First-principles data

O vacancy near the amorphous Al2O3/β-Ga2O3(-201) interface, 0.7 Å into the amorphous Al2O3 from interface 2, at a site bonded to 2 Al + 2 Ga by TASK (remark: one site in one model; a metastable level in HSE06; a lower structure may be missing; the same calculation in HSE06 missed its lab check) -> charge transition level (CTL) +2/+1 with the β-Ga2O3 VBM set to zero 3.29 eV